DFT results

Calculations on tetragonal B1 La1 Pt1 Rh2 in P4/mmm with PBEsol yield an electronic DOS in a window of about ±0.4 eV centered on the Fermi energy of 0.218 states/eV per atom.
With PET-MAD-S 1.6 (machine-learned potential), we obtain for orthorhombic Ga2 In1 N3 in Imm2 (under biaxial strain of +2% in the (100) plane) a V/N of 13.0 Å³ per atom.
With PET-OMat-S (machine-learned potential), we obtain for monoclinic Al3 In3 P5 Sb1 in Cm (remark: without LO-TO splitting) a highest phonon wavenumber at q = 0 (without LO–TO splitting) of 415 1/cm.
Calculations on rhombohedral Al2 Ga1 In2 P5 in R3m with r²SCAN+D3(BJ)-ATM yield a heat of formation of -0.51 eV/atom.
Calculations on tetragonal Ba1 Bi1 H1 Mg1 in P4/nmm with r2SCAN yield a heat of formation of -0.79 eV/atom.
Calculations on monoclinic Li2 Lu3 Na1 S6 in C2/m with WC (remark: doubtful: it includes the strain energy of another functional's geometry) yield a heat of formation of -1.87 eV/atom.
Calculations on Pb4Se2STe in Cm (-1% uniaxial strain along [001]) with PBEsol yield a min. optical phonon freq. at Γ (imag. as negative) of 34.69 1/cm.
Calculations on AgAuCuSbTe4 in P222 with r2SCAN (remark: without LO-TO splitting) yield a highest phonon wavenumber at q = 0 (without LO–TO splitting) of 151 1/cm.
With HSE12s, we obtain for orthorhombic Bi1 Cs1 Na2 in Pmmn a V/N of 40.8 Å³ per atom.
Calculations on trigonal Ni1 Ru2 in P-3m1 (same cell size and shape as NiCu2) with r2SCAN yield a ρλ figure of merit for basal-plane transport of 3.593 10⁻¹⁶ Ω m² and a ρ_0λ along c of 4.510 10⁻¹⁶ Ω m².
Calculations on Sc3IrGa2AlGe2 in Amm2 with MS-B86bl yield a V/N of 17.5 Å³ per atom.
Calculations on Mg2ScNbO6 in Fm-3m with BEEF-vdW yield a heat of formation of -2.45 eV/atom.